First-principles data

r2SCAN+U predicts that NiHf2O5 (P2_1/c, No. 14) has a volume of 10.9 Å³/atom.
r2SCAN+U+rVV10 gives Bi2Fe2O5 (P3, No. 143) an energy of formation of -1.34 eV/atom.
r²SCAN gives Cu9Co8Se16 (I-42m, No. 121) (remark: the magnetic order is undecided) a net moment of 0.20 μB/atom.
r2SCAN+rVV10 gives ScIrSbTe5 (P21/m) a density of 7.22 g/cm³, an energy above competing phases of 50 meV/atom, a cohesive energy of 3.97 eV/atom and a states at Fermi level of 0.25 per eV per atom.
r2SCANh gives Na2ZrS3 (C2/m, No. 12) a calculated band gap of 2.76 eV.
r²SCAN predicts that Zr3MnCo2O (Fd-3m, No. 227) has a volume of 14.6 Å³/atom.
r2SCAN+rVV10 predicts that Pb3S (Pbcm, No. 57) has an energy of formation of -0.31 eV/atom.
r2SCAN+U gives Cu5FeSc4Ga2O13 (P-6m2, No. 187) a largest atomic moment of 3.69 μB, a magnetisation of 0.00 T and a lead of parallel spins over the best other order of -296 meV per magnetic atom.
r2SCAN+U predicts that LiMnF4 (C2/m) has a mean voltage with Li down to 1.5 V of 2.59 V, a capacity for Li down to 1.5 V of 583 mAh/g and a change of volume with Li down to 1.5 V of 21 %.
r²SCAN gives K4RuO4 (I4/m, No. 87) a net moment of 0.44 μB/atom.
r2SCAN+U predicts that Mn2MoO6 (Pnma) has an energy of formation of -1.98 eV/atom.
r2SCAN+rVV10 predicts that NiCoMoS4 (Pm, No. 6) has an energy of formation of -0.54 eV/atom.
r2SCAN+rVV10 predicts that the (101) face of Cs2BaTiSe5 (P2_12_12_1, No. 19) has a surface energy of 0.31 J/m2.
r2SCAN+rVV10 predicts that Zn2SnO3(CO3) (P2_1/m, No. 11) has a density of 5.37 g/cm³, an energy above competing phases of 62 meV/atom and a cohesive energy of 4.83 eV/atom.
r²SCAN gives Fe2Al5 (P4/mmm, No. 123) (remark: not an altermagnet) a spin polarisation of a current along its best direction of 0.00 %, a largest altermagnetic splitting of 0.00 eV and a mean altermagnetic splitting of 0.000 eV.
r²SCAN predicts that the (100) face of SrBr2 (strontium dibromide) (Pnma, No. 62) has a surface energy of 0.15 J/m2.
r2SCAN+rVV10 gives AlVSeS3 (P2_1, No. 4) a net moment of 0.00 μB/atom.
r²SCAN predicts that Rh2ZrO5 (C2/c) has an energy of formation of -1.83 eV/atom.
r²SCAN gives Ca2GaNbN4 (I-4) a volume of 14.7 Å³/atom.
r²SCAN gives Ni2Pd5Cu4Au (Pmma, No. 51) (remark: the magnetic order is undecided) a net moment of 0.00 μB/atom.
r2SCAN+rVV10 gives IrSe2 (iridium(IV) selenide) (P-3m1, No. 164) (non-spin-polarized) a density of 9.02 g/cm³ and a cohesive energy of 4.62 eV/atom.
r²SCAN gives wurtzite lithium fluoride (P6_3mc, No. 186) a shear modulus of 22 GPa and a Young's modulus of 58 GPa. Experimentally, LiF (Fm-3m) has a shear modulus of 45 GPa and a Young's modulus of 110 GPa.
r²SCAN gives Mg4Si (I4/mmm, No. 139) an energy of formation of 0.16 eV/atom.
r2SCAN+rVV10 predicts that the (211) face of AsTe3 (Ia-3d, No. 230) has a work function of 4.70 eV.
a study of an altermagnet's splitting in HSE06 (with r2SCAN+U's k-mesh correction) gives YCu2O4 (C2/c, No. 15) (remark: from a coarse k-mesh) a mean altermagnetic splitting in HSE06 of 0.032 eV.
r²SCAN predicts that Sr2Zn2SiN4 (C2/c, No. 15) has a calculated least direct gap of 2.35 eV.
r2SCAN+rVV10 gives BiGa3O6 (P6_3/mmc, No. 194) an energy of formation of -1.65 eV/atom.
HSE06 gives Be3SiB2 (Pnma, No. 62) a calculated least direct gap of 0.22 eV.
r²SCAN gives Na2VMnH6 (Fm-3m, No. 225) an energy of formation of -0.21 eV/atom.
r2SCAN+U+rVV10 predicts that MnInO(AsO4) (P-1, No. 2) has a volume of 12.7 Å³/atom.
r2SCAN+rVV10 predicts that SiAs2S5 (C2, No. 5) has a net moment of 0.00 μB/atom.
r²SCAN gives Fe4PS7 (R3, No. 146) a shear modulus of 134 GPa and a Young's modulus of 309 GPa.